Compound & Space group & Theory & Calculated bandgap [eV] \\
\hline
monoclinic Zr$_{2}$SOH$_{2}$Br$_{2}$ & Pm & HSE06+D3 & 3.31 \\